Calculated properties

Zr3PdCu2Al3 (P31m), neutral Cu-on-Al antisite, 27-atom cell / r2SCAN / near-Fermi-level density of states (DOS, window half-width ≈ 0.4 eV) 0.613 states/eV per atom